DFT results

SnSbO2Br (Cmcm) | r2SCAN | electron DOS effective mass 0.36 m_e | conduction band effective density of states Nc at 300 K 5.5e+18 cm⁻³ | energy distance from the lowest conduction band to the next 0.18 eV | valence-band hole effective mass 0.92 m_e | hole density-of-states effective mass 2.8 m_e | Nv at 300 K 1.2e+20 cm⁻³
TlSmMo2O8 (Pbcn) | r2SCAN | E_f -2.44 eV per atom
Sr5H(PO4)3 apatite | r2SCAN | electron effective mass in the ab plane 12 m_e | effective electron mass in the c direction 0.65 m_e
KCrUO6 (P2_1/c) | r2SCAN+U | calculated minimum direct band gap 1.93 eV | calculated band gap including spin-orbit coupling 1.77 eV